Calculated properties

InGaZnO4 in P2/m, No. 10, Si incorporated on the Ga sublattice next to N incorporated on the O sublattice, Ga and Zn ordered in rows, charge +1, spin 1/2, on the O site with 2 Ga and 2 Zn at a mean 2.03 Å, about C1 symmetry, nucleus: O with 1 Si at 1.69 Å and 3 In at 2.27 to 2.32 Å, 2.6 Å from the atom with the most spin by HSE06 -> ¹⁷O principal hyperfine coupling constant (smallest in magnitude) -2.68 MHz, ¹⁷O A-tensor eigenvalue of intermediate magnitude -2.75 MHz, ¹⁷O principal hyperfine coupling constant (largest in magnitude) -24.2 MHz, A_iso^core(¹⁷O) 5.78 MHz
beta-Ga2O3 in C2/m, No. 12, As incorporated on the O sublattice, charge +2, spin 1/2, on the O site with 3 Ga at a mean 1.91 Å, about C1 symmetry, nucleus: O with 4 Ga at 1.89 to 2.14 Å, 3.03 Å from the atom with the most spin by HSE06 (remark: this charge is never the stable one) -> ¹⁷O principal hyperfine coupling constant (smallest in magnitude) -10.8 MHz, ¹⁷O A-tensor eigenvalue of intermediate magnitude -11.1 MHz, ¹⁷O principal hyperfine coupling constant (largest in magnitude) -27.5 MHz, A_iso^core(¹⁷O) 4.19 MHz
monoclinic ZrO2 in P21/c, interstitial Zr, charge +3, spin 1/2, about C1 symmetry, nucleus: O with 4 Zr at 2.03 to 2.25 Å, 2.03 Å from the atom with the most spin by HSE06 -> ¹⁷O principal hyperfine coupling constant (smallest in magnitude) 2.41 MHz, ¹⁷O A-tensor eigenvalue of intermediate magnitude 2.74 MHz, ¹⁷O principal hyperfine coupling constant (largest in magnitude) -9.12 MHz, A_iso^core(¹⁷O) 2.32 MHz
alpha-quartz SiO2 in P3221, No. 154, Sn incorporated on the Si sublattice next to F incorporated on the O sublattice, charge 0, spin 1/2, about C1 symmetry, nucleus: O with 1 Si at 1.59 Å and 1 Sn at 1.93 Å, 1.93 Å from the atom with the most spin by HSE06 -> ¹⁷O principal hyperfine coupling constant (smallest in magnitude) -63.2 MHz, ¹⁷O A-tensor eigenvalue of intermediate magnitude -63.5 MHz, ¹⁷O principal hyperfine coupling constant (largest in magnitude) -117 MHz, A_iso^core(¹⁷O) 13.3 MHz
cubic Y2O3 in Ia-3, No. 206, N incorporated on the O sublattice, charge +2, spin 1/2, about C1 symmetry, nucleus: O with 1 N at 1.38 Å and 3 Y at 2.27 to 2.57 Å, 1.38 Å from the atom with the most spin by HSE06 -> ¹⁷O principal hyperfine coupling constant (smallest in magnitude) 16.3 MHz, ¹⁷O A-tensor eigenvalue of intermediate magnitude 19.1 MHz, ¹⁷O principal hyperfine coupling constant (largest in magnitude) -108 MHz, A_iso^core(¹⁷O) 34.1 MHz
wurtzite ZnO in P63mc, vacancy of Zn next to interstitial H, charge +1, spin 1, about Cs symmetry, nucleus: O with 3 Zn at 1.93 Å and 1 H at 2.20 Å, 3.34 Å from the atom with the most spin by HSE06 -> ¹⁷O principal hyperfine coupling constant (smallest in magnitude) -0.78 MHz, ¹⁷O A-tensor eigenvalue of intermediate magnitude -3.03 MHz, ¹⁷O principal hyperfine coupling constant (largest in magnitude) -14.2 MHz, A_iso^core(¹⁷O) 4.41 MHz
hexagonal GeO2, vacancy on the Ge sublattice, charge -3, spin 1/2, about C1 symmetry, nucleus: O with 2 Ge at 1.74 to 1.75 Å, 2.95 Å from the atom with the most spin by HSE06 (remark: this charge is never the stable one) -> ¹⁷O principal hyperfine coupling constant (smallest in magnitude) -5.11 MHz, ¹⁷O A-tensor eigenvalue of intermediate magnitude -5.13 MHz, ¹⁷O principal hyperfine coupling constant (largest in magnitude) -11.3 MHz, A_iso^core(¹⁷O) 1.33 MHz
HfZrO4 in Pc, No. 7, La incorporated on the Zr sublattice, polar orthorhombic phase, Hf and Zr in alternate (001) planes, charge +1, spin 1, about C1 symmetry, nucleus: O with 1 Zr at 2.02 Å, 1 Hf at 2.13 Å, 1 O at 2.31 Å and 1 La at 2.51 Å, 2.31 Å from the atom with the most spin by HSE06 (remark: a lower, rearranged state exists; the defect's images may have set the spin's place) -> ¹⁷O principal hyperfine coupling constant (smallest in magnitude) 6.08 MHz, ¹⁷O A-tensor eigenvalue of intermediate magnitude 6.73 MHz, ¹⁷O principal hyperfine coupling constant (largest in magnitude) -79.2 MHz, A_iso^core(¹⁷O) 24.6 MHz
monoclinic HfO2 in P21/c, interstitial Ni, charge +1, spin 1/2, about Ci symmetry, nucleus: O with 1 Ni at 1.99 Å and 3 Hf at 2.11 to 2.16 Å, 1.99 Å from the atom with the most spin, mean of 2 alike by HSE06 -> ¹⁷O principal hyperfine coupling constant (smallest in magnitude) -26.4 MHz, ¹⁷O A-tensor eigenvalue of intermediate magnitude -26.5 MHz, ¹⁷O principal hyperfine coupling constant (largest in magnitude) -47.6 MHz, A_iso^core(¹⁷O) 4.66 MHz
alpha-Al2O3, vacancy on the Al sublattice next to F incorporated on the O sublattice, charge -1, spin 1/2, about C1 symmetry, nucleus: O with 4 Al at 1.86 to 2.08 Å, 2.3 Å from the atom with the most spin by HSE06 -> ¹⁷O principal hyperfine coupling constant (smallest in magnitude) -9.94 MHz, ¹⁷O A-tensor eigenvalue of intermediate magnitude -10.1 MHz, ¹⁷O principal hyperfine coupling constant (largest in magnitude) -75.5 MHz, A_iso^core(¹⁷O) 17.8 MHz
cubic In2O3, F interstitial next to F incorporated on the O sublattice, charge +1, spin 1/2, about C1 symmetry, nucleus: O with 4 In at 2.09 to 2.45 Å and 1 F at 2.39 Å, with the most spin by HSE06 -> ¹⁷O principal hyperfine coupling constant (smallest in magnitude) 49.8 MHz, ¹⁷O A-tensor eigenvalue of intermediate magnitude 50.2 MHz, ¹⁷O principal hyperfine coupling constant (largest in magnitude) -190 MHz, A_iso^core(¹⁷O) 69.8 MHz
hafnon (HfSiO4), H interstitial next to N incorporated on the O sublattice, charge +1, spin 1/2, about C1 symmetry, nucleus: O with 1 Si at 1.64 Å and 2 Hf at 2.12 to 2.31 Å, 2.77 Å from the atom with the most spin by HSE06 (remark: this charge is never the stable one) -> ¹⁷O principal hyperfine coupling constant (smallest in magnitude) -1.19 MHz, ¹⁷O A-tensor eigenvalue of intermediate magnitude -1.35 MHz, ¹⁷O principal hyperfine coupling constant (largest in magnitude) -15.4 MHz, A_iso^core(¹⁷O) 3.67 MHz
ZrSiO4 in I41/amd, No. 141, vacancy on the Zr sublattice, charge +1, spin 1/2, about C1 symmetry, nucleus: O with 2 O at 1.42 to 1.43 Å, part of the defect, 2.97 Å from the atom with the most spin by HSE06 (remark: the state is in doubt) -> ¹⁷O principal hyperfine coupling constant (smallest in magnitude) -0.34 MHz, ¹⁷O A-tensor eigenvalue of intermediate magnitude 0.68 MHz, ¹⁷O principal hyperfine coupling constant (largest in magnitude) 0.73 MHz, A_iso^core(¹⁷O) 0.01 MHz
MgO, B incorporated on the Mg sublattice, charge 0, spin 1/2, about C3v symmetry, nucleus: O with 6 Mg at 2.09 to 2.12 Å, 2.99 Å from the atom with the most spin by HSE06 -> ¹⁷O principal hyperfine coupling constant (smallest in magnitude) -7.13 MHz, ¹⁷O A-tensor eigenvalue of intermediate magnitude -7.13 MHz, ¹⁷O principal hyperfine coupling constant (largest in magnitude) -8.20 MHz, A_iso^core(¹⁷O) -0.15 MHz
rutile SnO2 in P42/mnm, C on O's site, charge -1, spin 1/2, about C2v symmetry, nucleus: O with 3 Sn at 2.03 to 2.10 Å, 3.0 Å from the atom with the most spin, mean of 4 alike by HSE06 -> ¹⁷O principal hyperfine coupling constant (smallest in magnitude) -6.93 MHz, ¹⁷O A-tensor eigenvalue of intermediate magnitude -7.29 MHz, ¹⁷O principal hyperfine coupling constant (largest in magnitude) -14.2 MHz, A_iso^core(¹⁷O) 1.42 MHz
sinoite (Si2N2O), vacancy on the Si sublattice next to antisite O on the N sublattice, charge -2, spin 1/2, about C1 symmetry, nucleus: O with 2 Si at 1.63 to 1.67 Å, 2.63 Å from the atom with the most spin by HSE06 -> ¹⁷O principal hyperfine coupling constant (smallest in magnitude) -0.03 MHz, ¹⁷O A-tensor eigenvalue of intermediate magnitude -0.17 MHz, ¹⁷O principal hyperfine coupling constant (largest in magnitude) -6.34 MHz, A_iso^core(¹⁷O) 1.37 MHz
anatase TiO2, Mg incorporated on the Ti sublattice, charge -1, spin 1/2, about C2v symmetry, nucleus: O with 2 Ti at 2.07 Å and 1 Mg at 2.18 Å, with the most spin by HSE06 (remark: this charge is never the stable one) -> ¹⁷O principal hyperfine coupling constant (smallest in magnitude) 80.6 MHz, ¹⁷O A-tensor eigenvalue of intermediate magnitude 82.5 MHz, ¹⁷O principal hyperfine coupling constant (largest in magnitude) -310 MHz, A_iso^core(¹⁷O) 112 MHz